Simulation summary

Experiment gives unstrained BaO (phase not stated) an electron mass of 0.86 m_e (500 to 700 K, polaron, Hall mobility). According to sX-LDA, rock-salt BaO [Fm-3m] (+4.5% shear strain between [001] and [110]) (remark: doubtful) has a mean electron effective mass of 0.48 m_e.

At the DFT-PBEsol level, Mg3Zn3S4Te2 [#156] shows an elastic constant C44 of 11.37 GPa, a Poisson's ratio (Hill average) of 0.353, a longitudinal speed of sound in a polycrystal of 4.544 km/s, a transverse speed of sound in a polycrystal of 2.165 km/s and an elastic Debye temperature of 252.0 K.

According to PET-OMat-S (machine-learned potential), Cu5SnSi [P4/mmm] (-1% uniaxial strain along [110]) has an energy relative to the unstrained cell of 0.240 meV/atom and a uniaxial stress, positive in tension of -0.594 GPa.

According to MACE-MPA-0 (machine-learned potential), TaMoN2 [#164] has a formation energy of -0.7 eV/atom.

According to DFT-r2SCAN, TaWMo4CuIr [#25] (+2% (010) biaxial strain) has a longest distance from Cu to its first shell of neighbours of 2.862 Å and a strain normal to the (010) plane of -1.164 %.

At the TASK level, Be2SSe [#122] (-1% (100) biaxial strain) shows a hole mass (harmonic mean over directions) of 0.498 m_e.

At the WC level, WMoRu5Ag [Amm2] (+2.4% biaxial strain in the (001) plane, other dimensions held) (remark: doubtful: the average over energy may be far from the value at the Fermi level itself, and can even change the other way) shows a density of states within about 0.2 eV of the Fermi level of 0.878 states/eV per atom.

According to DFT-PBEsol, Zr4ZnC2Bi [#187] has a volume of 17 Å³/atom.

At the CHGNet 0.3.0 (machine-learned potential) level, LaPdSi2 [Cmcm] (+1.5% biaxial strain in the (001) plane) shows an energy relative to the unstrained cell of 2.534 meV/atom and a mean in-plane stress, positive in tension of 1.363 GPa.

At the DFT-PBEsol level, CaMgAu4 [F-43m] shows a formation energy of -0.5 eV/atom.

At the DFT-r2SCAN level, V5Ga4 [#139] shows a volume of 14 Å³/atom.

According to PET-OMat-S (machine-learned potential), SnGe12Pb3 [Pm] (remark: without LO-TO splitting) has a highest zone-center phonon frequency of 253 cm-1.

According to DFT-PBEsol, Rh5Pt [#123] has a density of 14.28 g/cm³, a mean distance to the nearest neighbour of 2.663 Å, a lattice constant a of 2.688 Å, a lattice constant c of 11.43 Å and a mean distance from the Pt site to its 12 nearest neighbours of 2.723 Å.

According to PET-MAD-S 1.6 (machine-learned potential), HfTiSi [P4/nmm] (remark: without LO-TO splitting) has a highest zone-center phonon frequency of 345 cm-1.

At the DFT-PBEsol level, V3CrC4 [#123] shows a bulk modulus of 335 GPa.

According to DFT-PBEsol, MgScAg2 [#123] has an elastic Debye temperature of 276.0 K.

At the rev-vdW-DF2 level, GaSCl [#38] shows a hole mass (harmonic mean over directions) of 1.635 m_e.

According to SevenNet-l3i5 (machine-learned potential), Ti2CrRuN4 [#187] has a formation energy of -0.7 eV/atom.

According to PET-OMat-S (machine-learned potential), BaGdS2 [#166] has a bulk modulus of 57 GPa.

According to MACE-MPA-0 (machine-learned potential), Sn5GePb4 [#8] has a volume of 37 Å³/atom.

At the SCAN level, FeNi6Ge [P4/mmm] (+1.6% uniaxial strain along [001]) shows a net magnetic moment of 0.8 μB/atom.

At the HSE06+D3 level, CCl4 [#36] shows a lattice constant a of 9.760 Å, a lattice constant b of 9.856 Å, a lattice constant c of 5.980 Å, a density of 1.776 g/cm³ and a mean distance to the nearest neighbour of 1.757 Å.

According to DFT-PBEsol, Au3Cu2 [#164] has a lowest optical phonon at the zone centre (negative if imaginary) of 74.06 cm⁻¹.

According to SevenNet-l3i5 (machine-learned potential), In2S2Te [#71] has a shear modulus (Hill average) of 16.62 GPa, a Young's modulus (Hill average) of 42.96 GPa, a Poisson's ratio (Hill average) of 0.292, a longitudinal speed of sound in a polycrystal of 3.410 km/s, a transverse speed of sound in a polycrystal of 1.847 km/s and an elastic Debye temperature of 200.4 K.